Ho2SbO2 (I4/mmm) | DFT-r2SCAN | bulk modulus 84 GPa
BiInSe2 (No. 12) | r2SCAN+rVV10 | bulk modulus 40 GPa
TaNbP (No. 62) | DFT-r2SCAN | bulk modulus 215 GPa
LaBiO2Se (No. 11) | DFT-r2SCAN | bulk modulus 78 GPa
Sr2Pd6Ge (No. 12) | DFT-r2SCAN | bulk modulus 101 GPa
Sc(ClO4)2(OH)·H2O (P21/c) | r2SCAN+rVV10 | bulk modulus 21 GPa
Ti3ZnN (Pm-3m) | DFT-r2SCAN | bulk modulus 174 GPa
C9H4FeN2O4 (No. 14) | r2SCAN+rVV10 | bulk modulus 35 GPa
VRhB3 (No. 63) | DFT-r2SCAN | bulk modulus 302 GPa
AgCuS6 (C2/m) | r2SCAN+rVV10 | bulk modulus 25 GPa
Ca2HfZrO6 (No. 14) | DFT-r2SCAN | bulk modulus 167 GPa
La2Ni3PdP4 (No. 115) | DFT-r2SCAN | bulk modulus 137 GPa
Ca2InSbN (P4/mmm) | DFT-r2SCAN | bulk modulus 62 GPa
Ti2IrIn (P4/mmm) | DFT-r2SCAN | bulk modulus 141 GPa
SrRu3O9 (P21/m) | DFT-r2SCAN | bulk modulus 126 GPa
Na2ZrGe2O7 (No. 2) | DFT-r2SCAN | bulk modulus 80 GPa
BaMnCoP2 (I-4m2) | DFT-r2SCAN | bulk modulus 63 GPa
AgNi(SO4)F (P-1) | r2SCAN+U | bulk modulus 64 GPa
La2YP3 (P-3m1) | r2SCAN+rVV10 | bulk modulus 82 GPa
Ti2Ni2IrCuAl2 (No. 115) | DFT-r2SCAN | bulk modulus 185 GPa
Mg2In3Sn4 (No. 12) | DFT-r2SCAN | bulk modulus 32 GPa
Na2Ni3(PO4)2(OH)2 (C2/m) | r2SCAN+U | bulk modulus 96 GPa
BaMgIn (No. 62) | DFT-r2SCAN | bulk modulus 27 GPa
Bi2OS2 (No. 12) | r2SCAN+rVV10 | bulk modulus 32 GPa
Mg3Pd4Ga2 (No. 164) | DFT-r2SCAN | bulk modulus 113 GPa
Ta2W4Mo (No. 166) | DFT-r2SCAN | bulk modulus 279 GPa
Sc5Te6 (C2/m) | r2SCAN+rVV10 | bulk modulus 56 GPa
PdGaO2 (No. 166) | DFT-r2SCAN | bulk modulus 190 GPa
La3AgAl3Si2 (No. 189) | DFT-r2SCAN | bulk modulus 73 GPa
MgMnSnO4 (No. 74) | r2SCAN+U | bulk modulus 145 GPa
Sr2Pd3AgSb4 (No. 115) | DFT-r2SCAN | bulk modulus 77 GPa
CaY3S4 (No. 139) | DFT-r2SCAN | bulk modulus 90 GPa